According to HSE06, ordered Sc$_{0.75}$In$_{0.125}$Ga$_{0.125}$N [Immm] (remark: doubtful: it includes the strain energy of another functional's geometry) has an alloy formation enthalpy from the Cmmm parent compounds Sc$_{3}$InN$_{4}$ and Sc$_{3}$GaN$_{4}$ of 7.552 meV atom⁻¹.